Computed values

Crystal & Symmetry & System & Functional & Remark & Result \\
\hline
c-boron nitride & - & interstitial silicon atom, charge +2, no free-carrier scattering, 1e20 defects/cm³ & r2SCAN + T-matrix and Boltzmann transport & this method missed its lab check on dopants that give free carriers; the defect's scattering is probably a little low & reduction of the lattice thermal conductivity at 300 K 73 %; added thermal resistivity at 300 K 3.3 m K/kW \\
diamond cubic Si & Fd-3m & interstitial Pd, neutral, 1e20 defects/cm³ & r2SCAN + T-matrix and Boltzmann transport & this method missed its lab check; rough, as an atom is too loosely held to be harmonic & reduction of the lattice thermal conductivity at 300 K 63 %; added thermal resistivity at 300 K 10 m K/kW \\
4H-silicon carbide & - & iron dopant on a carbon site, 4H polytype, quasi-cubic (k) C site, charge +1, 1 unpaired electron, Fe relaxed off the site, like an interstitial beside a vacancy, no free-carrier scattering, 1e20 defects/cm³, averaged over directions & r2SCAN + T-matrix and Boltzmann transport & this method missed its lab check on dopants that give free carriers; the defect's scattering is probably a little low; leaves out scattering by the defect's spin or reorientation; may not be converged in the phonon mesh & reduction of the lattice thermal conductivity at 300 K 66 %; added thermal resistivity at 300 K 4.5 m K/kW \\
corundum-type gallium oxide & - & magnesium dopant on a gallium site, charge +1, no free-carrier scattering, 1e20 defects/cm³, averaged over directions & PBEsol (partly with r2SCAN force constants) + T-matrix and Boltzmann transport & the same calculation in r2SCAN missed its lab check on dopants that give free carriers; the defect's scattering is probably a little low & reduction of the lattice thermal conductivity at 300 K 14 %; added thermal resistivity at 300 K 11 m K/kW \\
c-indium oxide & - & bismuth dopant on an indium site, C2-symmetric In site, charge +2, no free-carrier scattering, 1e20 defects/cm³ & HSE06 (partly with r2SCAN force constants) + T-matrix and Boltzmann transport & the same calculation in r2SCAN missed its lab check on dopants that give free carriers; the defect's scattering is probably a little low & reduction of the lattice thermal conductivity at 300 K 8.5 %; added thermal resistivity at 300 K 7.3 m K/kW \\
wurtzite GaN & P63mc & interstitial Ta, charge +3, no free-carrier scattering, 1e20 defects/cm³, averaged over directions & HSE06 (partly with r2SCAN force constants) + T-matrix and Boltzmann transport & the same calculation in r2SCAN missed its lab check on dopants that give free carriers; the defect's scattering is probably a little low; rough, as a distortion around the defect is nearly unstable & reduction of the lattice thermal conductivity at 300 K 82 %; added thermal resistivity at 300 K 19 m K/kW \\
α-alumina & - & interstitial copper atom, charge +2, 1 unpaired electron, no free-carrier scattering, 1e20 defects/cm³, averaged over directions & HSE06 (partly with r2SCAN force constants) + T-matrix and Boltzmann transport & the same calculation in r2SCAN missed its lab check on dopants that give free carriers; the defect's scattering is probably a little low; leaves out scattering by the defect's spin or reorientation & reduction of the lattice thermal conductivity at 300 K 29 %; added thermal resistivity at 300 K 11 m K/kW \\
ZnInGaO4 (indium gallium zinc oxide) & #160 & interstitial boron atom, ordered model, charge +3, no free-carrier scattering, 1e20 defects/cm³, averaged over directions & HSE06 (partly with r2SCAN force constants) + T-matrix and Boltzmann transport & the same calculation in r2SCAN missed its lab check on dopants that give free carriers; the defect's scattering is probably a little low; the real, disordered material conducts heat much less well; probably a little high, from the phonon mesh & reduction of the lattice thermal conductivity at 300 K 42 %; added thermal resistivity at 300 K 29 m K/kW \\
MgO (magnesium oxide) & #225 & chromium dopant on a magnesium site, neutral, 4 unpaired electrons, 1e20 defects/cm³ & PBEsol (partly with r2SCAN force constants) + T-matrix and Boltzmann transport & the same calculation in r2SCAN missed its lab check; leaves out scattering by the defect's spin or reorientation; may not be converged in the phonon mesh; sensitive to a small gap between the defect's levels & reduction of the lattice thermal conductivity at 300 K 19 %; added thermal resistivity at 300 K 4.3 m K/kW \\
β-Si3N4 & P63/m & interstitial C, charge -2, no free-carrier scattering, 1e20 defects/cm³, averaged over directions & HSE06 (partly with r2SCAN force constants) + T-matrix and Boltzmann transport & the same calculation in r2SCAN missed its lab check on dopants that give free carriers; the defect's scattering is probably a little low; this method makes the pure crystal's conductivity far too high; a defect's relative effect may be much too large & reduction of the lattice thermal conductivity at 300 K 58 % \\
cassiterite (tin dioxide) & - & aluminum dopant on a tin site, neutral, 1 unpaired electron, 1e20 defects/cm³, averaged over directions & HSE06 (partly with r2SCAN force constants) + T-matrix and Boltzmann transport & the same calculation in r2SCAN missed its lab check; leaves out scattering by the defect's spin or reorientation & reduction of the lattice thermal conductivity at 300 K 31 %; added thermal resistivity at 300 K 9.2 m K/kW \\